When molybdenum on the gallium site (MoGa) in ordered Ga0.125Al0.875N (space group Cm, #8) (ordered phase of the alloy) is calculated with DD-RSH-CAM, the ZPL of the conduction-band-to-defect transition (initial charge state +2) is 4.06 eV, the relaxation energy for electron capture in charge state +2 is 0.80 eV, the mean energy of the phonons coupled to electron capture by a center of charge +2 is 98 meV, the S (Huang–Rhys, lower bound) for e⁻ capture at q = +2 is 8.2, the classical barrier for electron capture by multiphonon emission at a center of charge +2 is 3.30 eV and the peak emission energy Eem for electron capture at charge +2 (if radiative) is 3.25 eV.
We ran DD-RSH-CAM on interstitial Ti in rutile SnO2 (space group P42/mnm) (remark: a lower state may be missing; this method missed its lab check on levels) and found that its no-phonon line energy for hole trapping by the defect in charge state +3 is 2.69 eV, its Franck-Condon shift dFC for capture of a hole by a center of charge +3 is 1.27 eV, its ⟨ħω⟩ (h⁺ capture, initial q = +3) is 71 meV, its lower bound on the electron–phonon coupling strength (Huang–Rhys S) for hole capture at defect charge +3 is 17.8, its classical barrier height Eb for nonradiative h⁺ capture at q = +3 is 0.40 eV and its PL peak position for radiative hole capture by the +3 charge state is 1.42 eV.
We ran r2SCAN with HSE06 band edges on phosphorus on the oxygen site (PO) in dysprosium oxide (Dy2O3) (space group Ia-3, #206) (remark: this method missed its lab check on levels) and found that its no-phonon line energy for hole trapping by the defect in charge state -1 is 3.24 eV, its Franck-Condon shift dFC for capture of a hole by a center of charge -1 is 0.83 eV, its ⟨ħω⟩ (h⁺ capture, initial q = -1) is 49 meV, its lower bound on the electron–phonon coupling strength (Huang–Rhys S) for hole capture at defect charge -1 is 17.1, its classical barrier height Eb for nonradiative h⁺ capture at q = -1 is 1.73 eV and its photoluminescence linewidth at room temperature for recombination of a valence-band hole with the defect in charge state -1 is 0.55 eV.
When antimony on the selenium site (SbSe) in cristobalite-like germanium diselenide (space group I-42d, #122) is calculated with DD-RSH-CAM (remark: this method missed its lab check on levels), the no-phonon line energy for hole trapping by the defect in charge state -1 is 1.89 eV, the Franck-Condon shift dFC for capture of a hole by a center of charge -1 is 0.23 eV, the ⟨ħω⟩ (h⁺ capture, initial q = -1) is 26 meV, the lower bound on the electron–phonon coupling strength (Huang–Rhys S) for hole capture at defect charge -1 is 9.0, the classical barrier height Eb for nonradiative h⁺ capture at q = -1 is 2.95 eV and the PL peak position for radiative hole capture by the -1 charge state is 1.66 eV.
When tungsten at an interstitial site (W_i) in c-boron nitride is calculated with r2SCAN with HSE06 band edges (remark: a lower state may be missing; not converged with the cell's size), the ZPL of the conduction-band-to-defect transition (initial charge state +1) is 3.20 eV, the relaxation energy for electron capture in charge state +1 is 0.54 eV, the mean energy of the phonons coupled to electron capture by a center of charge +1 is 133 meV, the S (Huang–Rhys, lower bound) for e⁻ capture at q = +1 is 4.0, the classical barrier for electron capture by multiphonon emission at a center of charge +1 is 3.30 eV and the 300 K emission peak width (FWHM) for capture of a CBM electron by the +1 charge state is 0.63 eV.
We ran DFT-HSE06 on rhodium on the silicon site (RhSi) in ordered Ge0.25Si0.75 (space group P-4m2, #115) (at the 1c lattice site of an ordered alloy, surrounded by 4 silicon atoms averaging 2.36 Å from the site) (remark: this method missed its lab check on levels) and found that its ZPL of the conduction-band-to-defect transition (initial charge state +1) is 0.49 eV.
When ruthenium on the aluminum site (RuAl) in ordered In0.75Al0.25As (space group P-43m, #215) (ordered phase of the alloy) is calculated with DD-RSH-CAM, the no-phonon line energy for hole trapping by the defect in charge state 0 is 0.70 eV, the Franck-Condon shift dFC for capture of a hole by a center of charge 0 is 0.21 eV, the ⟨ħω⟩ (h⁺ capture, initial q = 0) is 22 meV, the lower bound on the electron–phonon coupling strength (Huang–Rhys S) for hole capture at defect charge 0 is 9.8, the classical barrier height Eb for nonradiative h⁺ capture at q = 0 is 0.29 eV and the PL peak position for radiative hole capture by the 0 charge state is 0.49 eV.
We ran DD-RSH-CAM on sodium on the yttrium site (NaY) in YAG garnet and found that its ZPL of the conduction-band-to-defect transition (initial charge state -1) is 5.30 eV, its relaxation energy for electron capture in charge state -1 is 1.57 eV, its mean energy of the phonons coupled to electron capture by a center of charge -1 is 67 meV, its S (Huang–Rhys, lower bound) for e⁻ capture at q = -1 is 23.5, its classical barrier for electron capture by multiphonon emission at a center of charge -1 is 2.21 eV and its peak emission energy Eem for electron capture at charge -1 (if radiative) is 3.73 eV.